First-principles data

We ran optB88-vdW//rev-vdW-DF2 on (CH₃)₃CNH₂ on MeCp-covered Ru(0001) (MeCp coverage 1.9 nm⁻²) (surface cell area 1.59 nm²) (remark: the same calculation in rev-vdW-DF2 missed its lab check on clean surfaces; the clean surface's cell may differ in width) and found that its shift in adsorption energy vs. the clean surface (positive if weaker) is 0.25 eV. When N₂H₄(ads) on Ir(111) with an initial EtCp coverage of 1.2 per nm² (surface cell area 1.61 nm²) is calculated with r2SCAN+rVV10//rev-vdW-DF2 (remark: the same calculation in rev-vdW-DF2 missed its lab check on clean surfaces; the clean surface's cell may differ in width), the shift in adsorption energy vs. the clean surface (positive if weaker) is 0.40 eV. When Rh(CH2CHCH2)3 adsorbed on Rh(111) precovered with 3.8 I per nm² (1.57 nm² cell) is calculated with RPBE//rev-vdW-DF2 (remark: the same calculation in rev-vdW-DF2 missed its lab check on clean surfaces; it may split as it lands; it binds differently on the clean surface), the shift in adsorption energy vs. the clean surface (positive if weaker) is 0.29 eV. We ran r2SCAN+rVV10//rev-vdW-DF2 on SiH2Cl2 adsorbed on Si-terminated CoSi2(111) precovered with 3.4 acac per nm² (1.49 nm² cell, acac: acetylacetonate) (remark: the same calculation in rev-vdW-DF2 missed its lab check on clean surfaces; the surface itself rearranges; the layer rearranges into a lower form than its reference; an adsorbed state may be short-lived; the layer has a lower arrangement that the search missed; the clean surface's cell may differ in width) and found that its shift in adsorption energy vs. the clean surface (positive if weaker) is 0.12 eV. When BH2 adsorbed on Mo(321) precovered with 1.8 acac per nm² (1.67 nm² cell, acac: acetylacetonate) is calculated with optB88-vdW//rev-vdW-DF2 (remark: the same calculation in rev-vdW-DF2 missed its lab check on clean surfaces; the layer has a lower arrangement that the search missed; the clean surface's cell may differ in width), the shift in adsorption energy vs. the clean surface (positive if weaker) is -0.04 eV. We ran r2SCAN+rVV10//rev-vdW-DF2 on Ti(N(CH3)2)3Cp adsorbed on Si-terminated C54-TiSi2(111) precovered with 3.3 N(CH3)2 per nm² (surface cell area 1.82 nm²) (remark: the same calculation in rev-vdW-DF2 missed its lab check on clean surfaces; it binds differently on the clean surface) and found that its shift in adsorption energy vs. the clean surface (positive if weaker) is 0.60 eV. We ran RPBE//rev-vdW-DF2 on SiH2Cl2 adsorbed on Si-terminated NbSi2(10-12) precovered with 3.9 N(CH3)2 per nm² (1.53 nm² cell) (remark: the same calculation in rev-vdW-DF2 missed its lab check on clean surfaces; an adsorbed state may be short-lived; it may split as it lands; it binds differently on the clean surface) and found that its shift in adsorption energy vs. the clean surface (positive if weaker) is 0.24 eV. When SiH₃Cl adsorbed on Ni/Si-terminated NiSi(111) precovered with 1.3 iPr-amd per nm² (1.54 nm² cell, iPr-amd: N,N'-diisopropylacetamidinate) is calculated with rev-vdW-DF2 (remark: this method missed its lab check on clean surfaces; an adsorbed state may be short-lived; the clean surface's cell may differ in width), the shift in adsorption energy vs. the clean surface (positive if weaker) is -0.13 eV.